Calculations on a Mo atom occupying a Zr lattice site (site 3 of 3) in Zr₅C₃N₂ (C2/m, monoclinic) (1 in every 15 substituted) with DFT-PBEsol yield a substitution energy of 2.65 eV.
With DFT-HSE06, we obtain for a Li atom occupying a Cu lattice site in AgCuIn₄ (Fmmm, orthorhombic) (1 in every 4 substituted) (remark: doubtful: it includes the strain energy of another functional's geometry) a substitution energy of -0.37 eV.
Calculations on a Cu atom occupying an Ag lattice site in Mg₄Pt₂Ag (R-3m, rhombohedral) (1 in every 4 substituted) with TM (remark: doubtful: it includes the strain energy of another functional's geometry) yield a substitution energy of 0.33 eV.
Calculations on a Gd atom occupying a Ti lattice site (site 2 of 2) in D024 TiPd₃ (1 in every 12 substituted) with SevenNet-0 (machine-learned potential) yield a substitution energy of -0.60 eV.
With DFT-PBEsol, we obtain for a Fe atom occupying a Cu lattice site in ZrCuSiP (P4/nmm, tetragonal) (1 in every 8 substituted) (remark: doubtful) a substitution energy of -0.02 eV.
With DFT-HSE06, we obtain for Sb substituting for Sn (next to 4 Hf, 4 Nb and 1 Zr) in HfZrNb2Sn2 (I4mm) (1 in 10) a substitution energy of -0.70 eV.
With DFT-r2SCAN, we obtain for a Pb atom occupying a Rh lattice site in L12 TaRh₃ (1 in every 24 substituted) a substitution energy of 1.92 eV.
Calculations on a Ru atom occupying an Ir lattice site (site 2 of 4) in La₃Ir₈In (Cm, monoclinic) (1 in every 24 substituted) with DFT-r2SCAN yield a substitution energy of 0.92 eV.
With DFT-PBEsol, we obtain for a Ni atom occupying an Au lattice site in CaLaAuZn (F-43m, cubic) (1 in every 8 substituted) a substitution energy of 1.49 eV.
With DFT-HSE06, we obtain for a Mn atom occupying a vanadium lattice site (site 4 of 5) in V₁₂AuSi₃ (Pmmm, orthorhombic) (1 in every 24 substituted) (remark: doubtful: it includes the strain energy of another functional's geometry) a substitution energy of 1.88 eV.
With PET-OMat-S (machine-learned potential), we obtain for a Co atom occupying a Ni lattice site in Pt₃Ni (Pmmm, orthorhombic) (1 in every 8 substituted) a substitution energy of -0.04 eV.
Calculations on a Se atom occupying an O lattice site (2-fold site) in CuSO₃ (C2/m, monoclinic) (1 in every 18 substituted) with TM (remark: doubtful: it includes the strain energy of another functional's geometry) yield a substitution energy of 2.48 eV.
With DFT-r2SCAN, we obtain for an Ag atom occupying a Cu lattice site in Cu₂SiTe₄ (P-42m, tetragonal) (1 in every 8 substituted) a substitution energy of 0.22 eV.
Calculations on a Ga atom occupying a Pb lattice site (site 1 of 2) in Pb₂ZrNbO₆ (R3m, rhombohedral) (1 in every 8 substituted) with DFT-PBEsol yield a substitution energy of -0.55 eV.
Calculations on a Sc atom occupying a Mo lattice site in BaMoO₃ (P6₃/mmc, hexagonal) (1 in every 8 substituted) with BEEF-vdW (remark: doubtful: it includes the strain energy of another functional's geometry) yield a substitution energy of -4.23 eV.
With DFT-r2SCAN, we obtain for a Se atom occupying a Zn lattice site in Zn₂SiO₄-II (1 in every 12 substituted) a substitution energy of 5.45 eV.
With MACE-MPA-0 (machine-learned potential), we obtain for a B atom occupying a Zn lattice site in Ba₂CuZnO₄ (P4/mmm, tetragonal) (1 in every 4 substituted) a substitution energy of -2.76 eV.
With r2SCAN+rVV10, we obtain for a Mn atom occupying an Au lattice site in NbAu₂ (P6/mmm, hexagonal) (1 in every 18 substituted) (remark: doubtful) a substitution energy of 0.12 eV.
Calculations on a Ca atom occupying a Sc lattice site (site 1 of 2) in Sc₂TiO₅ (Cmc2₁, orthorhombic) (1 in every 12 substituted) with DFT-PBEsol yield a substitution energy of 4.28 eV.
Calculations on Si substituting for Al (site 1 of 4) in Al7P6As (Imm2) (1 in 14) with r2SCAN+D3(BJ)-ATM yield a substitution energy of 2.07 eV.
Calculations on Pb substituting for Mo (next to 2 V and 6 W) in VW5Mo6 (Immm) (1 in 12) with PET-OMAD-S (machine-learned potential) yield a substitution energy of 3.05 eV.
With r2SCAN+SOC, we obtain for an As atom occupying a Sb lattice site (5-fold site) in La₂Pd₄AgSb₃ (C222, orthorhombic) (1 in every 9 substituted) (remark: doubtful: it includes the strain energy of another functional's geometry) a substitution energy of -0.12 eV.
Calculations on a Fe atom occupying a Co lattice site in ScCoAl₅ (P4/mmm, tetragonal) (1 in every 4 substituted) with optB88-vdW (remark: doubtful: it includes the strain energy of another functional's geometry) yield a substitution energy of 0.45 eV.
With MACE-MPA-0 (machine-learned potential), we obtain for Bi substituting for Mg in Rb3MgH5 (I4/mcm) (1 in 4) a substitution energy of 2.60 eV.